Formula, Symmetry, System, Method, Result
InPt₂As, Pmn2₁, -, MACE-MPA-0 (machine-learned potential), volume 18 Å³/atom
Te-I(0001), -, slab thickness = 8.0 Å, DFT-PBEsol, surface energy 0.7 J/m2
TiWO₄, P2/c, -, DFT-PBE, density of states within about 0.4 eV of the Fermi level 0.348 states/eV per atom
ordered Sr₀.₂₅Ca₀.₇₅Mg₂, P3m1, -, DFT-PBE, volume 29 Å³/atom